Calculated properties

Calculations on InTaAs2Cl2 (Pm) (+0.8% biaxial strain in the (001) plane) with PBE+D3(BJ) yield a V/N of 26.0 A^3/atom.
Calculations on Mg5Zn3O8 (R3m) with DFT (PBEsol) yield a V/N of 9.5 A^3/atom.